Fe7Co (Im-3m)
functional: r2SCAN+rVV10
maximum local magnetic moment: 2.81 μB
magnetic polarization J: 2.56 T
abs((N_↑ − N_↓)/(N_↑ + N_↓)) at EF: 65 %
energy change from FM to the most stable non-FM ordering: 181 meV per magnetic atom

Re12Fe17 (I-43m)
functional: DFT-r2SCAN
maximum local magnetic moment: 3.41 μB
magnetic polarization J: 0.99 T
abs((N_↑ − N_↓)/(N_↑ + N_↓)) at EF: 28 %
energy change from FM to the most stable non-FM ordering: -13 meV per magnetic atom

Mn2VO5 (C2/c)
functional: r2SCAN+U
maximum local magnetic moment: 4.11 μB
magnetic polarization J: 0.00 T
energy change from FM to the most stable non-FM ordering: -12 meV per magnetic atom

Na4IrO5 (I4)
functional: DFT-r2SCAN
maximum local magnetic moment: 1.03 μB
magnetic polarization J: 0.00 T
energy change from FM to the most stable non-FM ordering: -25 meV per magnetic atom

SmCoGe (Pnma)
functional: DFT-r2SCAN
remark: 4f moments left out
maximum local magnetic moment: 1.45 μB
magnetic polarization J: 0.00 T
abs((N_↑ − N_↓)/(N_↑ + N_↓)) at EF: 0.00 %
energy change from FM to the most stable non-FM ordering: -67 meV per magnetic atom

ScHfTi2Sb2 (I4mm)
functional: DFT-r2SCAN
maximum local magnetic moment: 0.76 μB
magnetic polarization J: 0.00 T
abs((N_↑ − N_↓)/(N_↑ + N_↓)) at EF: 0.00 %
energy change from FM to the most stable non-FM ordering: -16 meV per magnetic atom

perovskite CaOsO3
functional: DFT-r2SCAN
remark: the magnetic order is undecided
maximum local magnetic moment: 0.94 μB
magnetic polarization J: 0.00 T
abs((N_↑ − N_↓)/(N_↑ + N_↓)) at EF: 0.00 %
energy change from FM to the most stable non-FM ordering: -3 meV per magnetic atom

Fe2Al4O9 (P-3c1)
functional: DFT-r2SCAN
maximum local magnetic moment: 3.88 μB
magnetic polarization J: 0.00 T
energy change from FM to the most stable non-FM ordering: -16 meV per magnetic atom

SrBiMnFeO6 (R3)
functional: r2SCAN+U
maximum local magnetic moment: 3.93 μB
magnetic polarization J: 0.80 T
energy change from FM to the most stable non-FM ordering: 7 meV per magnetic atom

LaTi4Se8 (R-3m)
functional: DFT-r2SCAN
remark: the magnetic order is undecided
maximum local magnetic moment: 0.70 μB
magnetic polarization J: 0.10 T
abs((N_↑ − N_↓)/(N_↑ + N_↓)) at EF: 80 %

CsGdMo2O8 (Pccm)
functional: r2SCAN+U
remark: the magnetic order is undecided
maximum local magnetic moment: 6.88 μB
magnetic polarization J: 0.00 T
energy change from FM to the most stable non-FM ordering: 0.0 meV per magnetic atom

Fe7Ni5 (P4/mmm)
functional: DFT-r2SCAN
maximum local magnetic moment: 2.95 μB
magnetic polarization J: 1.98 T
abs((N_↑ − N_↓)/(N_↑ + N_↓)) at EF: 58 %
energy change from FM to the most stable non-FM ordering: 20 meV per magnetic atom

VFe3Al2 (P-3m1)
functional: DFT-r2SCAN
remark: the magnetic order is undecided
maximum local magnetic moment: 2.03 μB
magnetic polarization J: 0.00 T
abs((N_↑ − N_↓)/(N_↑ + N_↓)) at EF: 0.00 %

MnZr4(PO4)6 (R-3)
functional: DFT-r2SCAN
remark: the magnetic order is undecided
maximum local magnetic moment: 4.37 μB
magnetic polarization J: 0.12 T
energy change from FM to the most stable non-FM ordering: 0.0 meV per magnetic atom

Sc5Si2Se2 (Cmce)
functional: DFT-r2SCAN
maximum local magnetic moment: 0.38 μB
magnetic polarization J: 0.15 T
abs((N_↑ − N_↓)/(N_↑ + N_↓)) at EF: 15 %
energy change from FM to the most stable non-FM ordering: 8 meV per magnetic atom

BaSrFe4O8 (P-31m)
functional: r2SCANh
maximum local magnetic moment: 3.62 μB
magnetic polarization J: 0.00 T
energy change from FM to the most stable non-FM ordering: -353 meV per magnetic atom